{"formula": "monoclinic GaInO4Zn", "sg": "P2/m", "case": "hydrogen interstitial defect (H_i), Ga and Zn ordered in rows, charge +1, C1 but nearly Cs symmetry, local vibrational mode: the 3rd highest of 3, a bend or wag of H across its bond to O", "xc": "DFT-r2SCAN", "remark": "may lie within the host's longitudinal optical band", "harmonic vibrational frequency [cm⁻¹]": 713}
{"formula": "alpha-quartz SiO2", "sg": "P3221", "case": "P on Si's site next to S on O's site, charge -1, atom: S with 1 Si at 2.01 Å, part of the defect", "xc": "DFT-r2SCAN", "ground-state Bader charge of S [e]": -1.30}
{"formula": "hexagonal Ru", "sg": "P6_3/mmc", "case": "(0001) cleavage through a layer of substitutional Be on Ru sites, Γ_Be = 3.95 nm⁻² (1 per 4 primitive 2D cells), cell charge q = 0, cleaved between atomic planes spaced by 2.13 Å", "xc": "DFT-r2SCAN", "remark": "this method missed its lab check", "segregation energy per Be atom from the bulk to the relaxed fracture surface (negative for an embrittler) [eV]": -0.80, "relative change in relaxed work of separation with respect to the pure crystal [%]": -8.8}